Calculations on a Zn atom (bonded to 4 O at 1.99 to 2.03 Å) in low-density a-InGaZnO4 (ρ = 5.24 g/cm³) (pristine, quenched model 7) with DFT-r2SCAN (remark: such values missed their lab check; a learned potential made the glass) yield a ⁶⁷Zn C_Q of -19.3 MHz and a quadrupolar asymmetry of 0.69.

Calculations on SiH2I2 adsorbed on amorphous SiO2 with 4.1 OH per nm² (1.45 nm² cell, gas at 10 Pa) with transition-state theory on ωB97M-V//r2SCAN+rVV10 (remark: not checked against measurements; one patch of a glass that a learned potential made; the slab has a lower form) yield a log10 of the fractional coverage of physisorbed or chemisorbed intact molecules in equilibrium with the gas at 250 °C, not counting reactions of -6.4.

With RPBE on r2SCAN+rVV10 geometries, we obtain for one Co atom on free-standing monolayer 1H-WS2 with one W vacancy (remark: the same calculation in r2SCAN+rVV10 missed its lab check) a binding energy at the most stable site, relative to the free atom (positive = bound) of 6.90 eV and an energy at the most stable site relative to an adatom on the pristine sheet of -5.20 eV.

Calculations on the protolytic equilibrium [SnF2(H2O)] ⇌ [SnF2(OH)]⁻ + H⁺ in aqueous medium with ωB97M-V/SMD//B3LYP-D4 with 12 explicit outer waters plus a DLPNO-CCSD(T) correction found without them (remark: the same calculation in ωB97M-V/SMD missed its lab check; the method's mean absolute error on like measurements is 1.9 log units) yield a −log₁₀ Ka (T = 25 °C) of 5.8.

With r2SCAN+rVV10//rev-vdW-DF2, we obtain for the reaction H2* + Cl* → HCl* + H* on Si-terminated hexagonal MoSi2(10-11) (remark: the same calculation in rev-vdW-DF2 missed its lab check; the surface itself rearranges) a ΔE‡ from the separately adsorbed reactants of 1.11 eV.

Calculations on an ordered monolayer of the carboxylic acid C13H23F3O2 (R-COOH → RCOO* + ½ H2, R = 12,12,12-trifluorododecyl) on (0001) face of bare ruthenium (molecules packed at 4.54 per nm², 2 to a cell) with optB88-vdW on rev-vdW-DF2 geometries (remark: this kind of calculation missed its lab check; such changes were mostly too negative; noisy by about 0.05 eV) yield a work function shift relative to the uncoated surface of 0.41 eV.

With ωB97M-V//ωB97X-D3(BJ), we obtain for gaseous Zr(OtBu) (name: (tert-butoxo)zirconium) (remark: not checked against measurements) a vertical ionisation energy (VIE) of 5.92 eV, an adiabatic ionization potential of 5.86 eV, an electron affinity (vertical) of 0.18 eV, an adiabatic electron affinity (EA_a) of 0.34 eV and a vertical electron detachment energy of the anion of 0.47 eV.

With r2SCAN ΔSCF on HSE06 geometries, we obtain for an O atom (bonded to 1 Si at 1.61 Å and 2 Hf at 2.26 to 2.29 Å; 4.7 Å from the defect's centre; 0.2 Å into the monoclinic HfO2 from the interface) at an O vacancy with 2 La in place of 2 Hf beside it (charge 0; 0.9 Å into the monoclinic HfO2 from the interface) in a stack of monoclinic-phase (001) HfO2 on top of a-SiO2 (remark: atoms' shifts narrowly missed their lab check; one small model of the interface; includes a wider rearrangement of the stack) a ΔEB(O 1s) relative to the same atom in the defect-free system of 0.13 eV.